Calculated properties

When SrGeN₂ (Pbca, #61) is calculated with r²SCAN, the theoretical VBM–CBM gap is 3.13 eV.